AgO4I (No. 121), (1 0 0) slab, 10.4 Å thin film by PBEsol -> mean distance to the nearest neighbour 1.887 Å, distance between the film's outermost nuclei 9.828 Å, shortest distance between two atoms 1.802 Å
orthorhombic tridymite (silicon dioxide) (No. 20), (1 1 0) slab, 8.7 Å thin film by PBEsol -> mean distance to the nearest neighbour 1.620 Å, distance between the film's outermost nuclei 5.416 Å, shortest distance between two atoms 1.593 Å